Simulation summary

TiN(111) with 1 ML O in the next-layer N positions and H on one third of the O, band of the symmetric C-H stretch of CH3 bonded to Si (3 modes per cell) at the reacting site after the step O-H* + SiMe3(NMe2) → O-SiMe3* + HNMe2, 0.9 nm² cell by GGA-PBEsol (remark: an idealized termination; the product may have lower forms) → mean length of the stretching bonds 1.104 Å
bare CoSi2(111), ending in a Si-Co-Si trilayer, ordered monolayer of the thiol C18H38S (R-SH → RS* + ½ H2, R = octadecyl), 4.1 molecules per nm², 2 per cell by rev-vdW-DF2 (remark: this kind of calculation missed its lab check; such tilts were far too large) → mean tilt of the tails from the surface normal 43 degrees
zircon (ZrSiO4), vanadium substituting for zirconium by HSE (remark: less sure for a partly filled d or f shell; the host's gap may be too narrow; this method missed its lab check) → transition level above valence band (+1/0) 1.09 eV, transition level below conduction band (+1/0) 5.37 eV, transition level above valence band (0/-1) 2.41 eV, transition level below conduction band (0/-1) 4.05 eV, transition level above valence band (-1/-2) 5.00 eV, transition level below conduction band (-1/-2) 1.45 eV
bare Cu2O(111), reaction WF6 → WF5* + F* (dissociative adsorption), 1.24 nm² cell by rev-vdW-DF2//r²SCAN+rVV10 (remark: r2SCAN+rVV10 missed its lab check on barriers; other bonds change too) → activation barrier (from the adsorbed state) 0.08 eV, transition-state energy (relative to the separated reactants) -0.96 eV, reverse barrier 0.15 eV, overall barrier (largest rise from any state to a later one) 0.08 eV